SevenNet-0 (machine-learned potential) predicts that ZrAgZn in P-6m2, no. 187 has a wavenumber of the lowest-lying optical phonon at the Brillouin zone centre (negative if imaginary) of 62.22 cm-1. DFT (PBEsol) predicts that Mg3BN3 in P63/mmc, no. 194 has a wavenumber of the lowest-lying optical phonon at the Brillouin zone centre (negative if imaginary) of 49.24 cm-1. hybrid DFT (HSE06) gives BaNi3 in R-3m, no. 166 (+2% strain applied along the [0001] axis) a wavenumber of the lowest-lying optical phonon at the Brillouin zone centre (negative if imaginary) of -178.1 cm-1. DFT (PBEsol) predicts that B2 FeSi (ε_biax = +2% in the (111) plane) has a wavenumber of the lowest-lying optical phonon at the Brillouin zone centre (negative if imaginary) of 277.5 cm-1.